Computed values

Crystal	Symmetry	Case	Functional	V/N [Å³/atom]
Cu1 Sc1 Se2	R-3m, rhombohedral	-	r2SCAN	25.1
Ti2TaMoC3	P-1	P-1 order with 80% unlike pairs	PET-MAD-S 1.6 (machine-learned potential)	11.8